First-principles data

compound & space group & theory & result \\
\hline
rhombohedral silver metaphosphate & R-3, #148 & r²SCANh & calculated smallest direct gap 2.514 eV \\
Nb3CAs & Cmcm & N12 & density of states within about 0.2 eV of the Fermi level 0.552 states/eV per atom \\